Calculated properties

## Cr₂InGaO₆ in Pm, in the unit cell of Mo₂InGaO₆
PBEsol+SOC results
magnetic moment: 0.58 μB/atom

## TiMoP in Pmmn
MACE-MPA-0 (machine-learned potential) results
remark: doubtful: it relaxed to a cell whose proportions differ from the given one's by over 8%; without LO-TO splitting
highest zone-center phonon: 362 cm-1

## Co₃Ni in Pm-3m, under 3 GPa
hybrid DFT (HSE06) results
remark: without LO-TO splitting
highest zone-center phonon: 300 cm-1

## ordered Mg₀.₂₅Zn₀.₇₅O in Amm2
PBEsol+D3(BJ) results
formation energy: -1.80 eV/atom

## Pb₅SnS₅Se in P3m1, +3.6% biaxial (0001) strain at constant perpendicular cell length
PET-MAD-S 1.6 (machine-learned potential) results
energy relative to the unstrained cell: 24.27 meV/atom
mean in-plane stress, positive in tension: 3.743 GPa

## RbYO₂ in P6₃/mmc
DFT (PBEsol) results
formation energy: -2.78 eV/atom

## TaSTe in F-43m
hybrid DFT (HSE06) results
density of states within about 0.4 eV of the Fermi level: 0.536 states/eV per atom

## Zn₂CdHgS₃Se in Pm
DFT (PBEsol) results
lowest optical phonon at the zone centre (negative if imaginary): 26.22 cm⁻¹